We ran HSE06 on SrNiH6(11-20) surface (R-3m, No. 166) (d_slab = 9.3 Å) and found that its extent of the slab's atomic coordinates along the surface normal is 9.100 Å and its minimum nearest-neighbour distance is 1.472 Å.
We ran HSE06 on Tl2ZrBr6(110) surface (C2/m, No. 12) (d_slab = 11.9 Å) (remark: doubtful: the cells may differ in a second way, such as a distortion that only some of them made, so their differences needn't come from the stated change) and found that its extent of the slab's atomic coordinates along the surface normal is 9.316 Å.
We ran HSE06 on SrHOI(110) surface (Pnma, No. 62) (d_slab = 9.2 Å) and found that its extent of the slab's atomic coordinates along the surface normal is 10.23 Å and its minimum nearest-neighbour distance is 0.957 Å.
When K2NaCrH6(110) surface (Fm-3m, No. 225) (d_slab = 5.7 Å) is calculated with r²SCAN, the extent of the slab's atomic coordinates along the surface normal is 4.817 Å and the minimum nearest-neighbour distance is 1.696 Å.
When Cs2KIrH6(110) surface (Fm-3m, No. 225) (d_slab = 12.4 Å) is calculated with HSE06, the extent of the slab's atomic coordinates along the surface normal is 11.47 Å and the minimum nearest-neighbour distance is 1.651 Å.
When Ti6Ta2Mo(0001) surface (P-3, No. 147) (d_slab = 5.6 Å) is calculated with PBEsol, the extent of the slab's atomic coordinates along the surface normal is 4.373 Å.
We ran r²SCAN on the (11-20) surface of K2PdNiH6 (P-3m1) (11.2 Å film) and found that its extent of the slab's atomic coordinates along the surface normal is 10.09 Å and its minimum nearest-neighbour distance is 1.557 Å.
We ran HSE06 on TlHF2(100) surface (I4/mcm, No. 140) (d_slab = 8.8 Å) and found that its extent of the slab's atomic coordinates along the surface normal is 7.073 Å and its minimum nearest-neighbour distance is 1.027 Å.
When CsKPdH4(100) surface (I-4m2, No. 119) (d_slab = 6.1 Å) is calculated with HSE06, the extent of the slab's atomic coordinates along the surface normal is 4.574 Å and the minimum nearest-neighbour distance is 1.628 Å.
We ran r²SCAN on the (100) surface of Zr2PdH2 (I4/mmm) (9.5 Å film) and found that its extent of the slab's atomic coordinates along the surface normal is 8.261 Å and its minimum nearest-neighbour distance is 1.976 Å.
We ran PBEsol on HoOH(110) surface (F-43m, No. 216) (d_slab = 5.5 Å) and found that its extent of the slab's atomic coordinates along the surface normal is 4.147 Å and its minimum nearest-neighbour distance is 2.106 Å.
We ran r²SCAN on Pd2Sn3(0001) surface (P6_3/mmc, No. 194) (d_slab = 6.5 Å) (remark: doubtful: the k-mesh, or the interpolation on it, may be too coarse) and found that its extent of the slab's atomic coordinates along the surface normal is 4.460 Å and its minimum nearest-neighbour distance is 2.660 Å.
We ran HSE06 on sodium hydrogen sulfide(11-20) surface (R3m, No. 160) (d_slab = 11.1 Å) and found that its extent of the slab's atomic coordinates along the surface normal is 10.13 Å and its minimum nearest-neighbour distance is 1.346 Å.
When Rb2PdH4(100) surface (P4_2/mnm, No. 136) (d_slab = 8.7 Å) is calculated with HSE06, the extent of the slab's atomic coordinates along the surface normal is 7.804 Å and the minimum nearest-neighbour distance is 1.634 Å.
When SrHOBr(010) surface (C2/m, No. 12) (d_slab = 4.2 Å) is calculated with HSE06, the extent of the slab's atomic coordinates along the surface normal is 4.518 Å and the minimum nearest-neighbour distance is 0.955 Å.
When the (100) surface of Sr2TeH2 (I4/mmm) (6.2 Å film) is calculated with r²SCAN, the extent of the slab's atomic coordinates along the surface normal is 4.293 Å and the minimum nearest-neighbour distance is 2.287 Å.